Calculated properties

At the DFT-r2SCAN level, Nd$_2$Ce$_3$O$_9$ [I$\bar{4}$m2] shows a density of 6.79 g/cm³ and an energy above competing phases of 57 meV/atom.

According to r2SCAN+rVV10, Hf$_2$TeI$_2$ [R$\bar{3}$m] has a density of 8.92 g/cm³, an energy above competing phases of 211 meV/atom and a cohesive energy of 4.43 eV/atom.